compound  system  method  remark  energy required for desorption of the etch product [eV]
α-AlF3(01-12) with one extra AlF3 formula unit  reaction Al(OH)2* + F* → AlF(OH)2(g) at the added Al atom (originally bonded to 5 F), periodic surface cell, 1.92 nm² in area  rev-vdW-DF2//r2SCAN+rVV10  not checked against measurements  3.61
MgF2 (110) surface  reaction Mg(NH2)* + F* → Mg vacancy + MgF(NH2)(g) at a top Mg atom (originally bonded to 5 F), periodic surface cell, 1.58 nm² in area  RPBE//r2SCAN+rVV10  not checked against measurements; a state may be metastable  3.79
GaF3(01-12) at its fivefold site  reaction Ga(OH)* + 2 F* → Ga vacancy + GaF2(OH)(g) at a top Ga atom (originally bonded to 5 F), 2.01 nm² cell  RPBE//r2SCAN+rVV10  not checked against measurements  2.63
fluorine-terminated m-ZrO2(-111) with a F surface density of 18.0 nm⁻²  reaction Zr(dmae)* + 3 F* → Zr vacancy + ZrF3(dmae)(g) (dmae = 2-dimethylaminoethoxide) at a top Zr atom (originally bonded to 6 F; already out on the surface, 6.4 Å from its lattice site), restructured surface, 1.33 nm² supercell  r2SCAN+rVV10  not checked against measurements; the surface has many rebuilt forms, and lower ones may exist; the surface is metastable, as it has a lower form  3.25
CuCl (110) surface  reaction Cu(NH3)2* + Cl* → Cu vacancy + CuCl(NH3)2(g) at a top Cu atom (originally bonded to 3 Cl), periodic surface cell, 1.60 nm² in area  r2SCAN+rVV10  not checked against measurements; a state is an ion pair, not a neutral adsorbed molecule; the whole slab distorted, so it may not be the real surface  2.55
β-ZrF4(100) with one ZrF4 adunit  reaction ZrBr3* + F* → ZrFBr3(g) at the added Zr atom (originally bonded to 6 F), periodic surface cell, 1.54 nm² in area  HSE06-D3(BJ)//r2SCAN+rVV10  not checked against measurements; a state may be metastable  1.59
amorphous ZrF4 model  reaction Zr(acac)3* + F* → Zr vacancy + ZrF(acac)3(g) at a top Zr atom (originally bonded to 6 F), periodic surface cell, 1.39 nm² in area  ωB97M-V//r2SCAN+rVV10  not checked against measurements; a state may be metastable; crowded by its periodic images; one site of one small amorphous model  3.40
chlorinated m-HfO2(-111) with 9.2 Cl/nm²  reaction Hf(acnac)3* + Cl* → Hf vacancy + HfCl(acnac)3(g) (acnac = 4-iminopent-2-en-2-olate) at a top Hf atom (originally bonded to 4 O and 3 Cl), periodic surface cell, 1.31 nm² in area  ωB97M-V//r2SCAN+rVV10  not checked against measurements; includes the strain of a crowded layer; may include a rearrangement of the surface  2.70